Ti2Fe2Co2SnGe (space group P4mm, No. 99), double counting: fixed, bands: pbesol, kelvin: 600 | PBEsol+DMFT at 600 K with a fixed double counting, paramagnetic | DMFT bandgap Eg in the PM phase: 0.0 eV | m*/m_band (DMFT): 1.91 | DMFT electronic specific heat coefficient per formula unit: 40.2 mJ/(mol K²) | maximum single-axis long-lived local moment of the paramagnetic phase from DMFT: 0.52 Bohr magnetons | max. local √⟨m_z²⟩ (DMFT): 1.75 Bohr magnetons
Sm2Nb2O7 (space group Fd-3m, No. 227), double counting: following, bands: r2scan, kelvin: 600 | r2SCAN+DMFT at 600 K, paramagnetic (remark: 4f levels left out) | DMFT bandgap Eg in the PM phase: 0.0 eV
Mn3PdGa8 (space group P4/mmm, No. 123), double counting: fixed, bands: pbesol, kelvin: 600 | PBEsol+DMFT at 600 K with a fixed double counting, paramagnetic | DMFT bandgap Eg in the PM phase: 0.0 eV | maximum single-axis long-lived local moment of the paramagnetic phase from DMFT: 2.17 Bohr magnetons | max. local √⟨m_z²⟩ (DMFT): 2.69 Bohr magnetons
NbSe4 (space group P4/mcc, No. 124) | r2SCAN+DMFT at 600 K with a fixed double counting, paramagnetic | DMFT bandgap Eg in the PM phase: 0.0 eV | m*/m_band (DMFT): 1.06 | max. local √⟨m_z²⟩ (DMFT): 1.65 Bohr magnetons | maximum single-axis long-lived local moment of the paramagnetic phase from DMFT: 0.08 Bohr magnetons
Ni2Rh2Zn (space group I4/mmm, No. 139), double counting: fixed, bands: r2scan, kelvin: 600 | r2SCAN+DMFT at 600 K with a fixed double counting, paramagnetic | DMFT bandgap Eg in the PM phase: 0.0 eV | max. local √⟨m_z²⟩ (DMFT): 1.16 Bohr magnetons
Ba2Rh5B4 (space group Fmmm, No. 69) | r2SCAN+DMFT at 600 K with a fixed double counting, paramagnetic | DMFT bandgap Eg in the PM phase: 0.0 eV | m*/m_band (DMFT): 1.05 | DMFT electronic specific heat coefficient per formula unit: 10.3 mJ/(mol K²) | max. local √⟨m_z²⟩ (DMFT): 1.19 Bohr magnetons | maximum single-axis long-lived local moment of the paramagnetic phase from DMFT: 0.05 Bohr magnetons
Ti2VAl (space group P42/mmc, No. 131), double counting: fixed, bands: pbesol, kelvin: 600 | PBEsol+DMFT at 600 K with a fixed double counting, paramagnetic | DMFT bandgap Eg in the PM phase: 0.0 eV | m*/m_band (DMFT): 1.45 | DMFT electronic specific heat coefficient per formula unit: 26.9 mJ/(mol K²) | maximum single-axis long-lived local moment of the paramagnetic phase from DMFT: 0.82 Bohr magnetons | max. local √⟨m_z²⟩ (DMFT): 2.10 Bohr magnetons
Y4RuCd (space group F-43m) | r2SCAN+DMFT at 600 K with a fixed double counting, paramagnetic | DMFT bandgap Eg in the PM phase: 0.0 eV | m*/m_band (DMFT): 1.00 | DMFT electronic specific heat coefficient per formula unit: 9.8 mJ/(mol K²) | max. local √⟨m_z²⟩ (DMFT): 1.41 Bohr magnetons | maximum single-axis long-lived local moment of the paramagnetic phase from DMFT: 0.00 Bohr magnetons